First-principles data

## monoclinic C₈H₉F₈N₄NiP [No. 15]
r2SCAN+rVV10 results
mean Bader charge on nickel atoms: 1.33 e
mean Bader charge on carbon atoms: 0.58 e
mean Bader charge on phosphorus atoms: 3.99 e
mean Bader charge on nitrogen atoms: -1.31 e
mean Bader charge on hydrogen atoms: 0.20 e
mean Bader charge on fluorine atoms: -0.82 e

## triclinic C₆H₉N₁₅O₄ [No. 2]
r2SCAN+rVV10 results
mean Bader charge on carbon atoms: 1.24 e
mean Bader charge on hydrogen atoms: 0.50 e
mean Bader charge on oxygen atoms: -0.51 e
mean Bader charge on nitrogen atoms: -0.66 e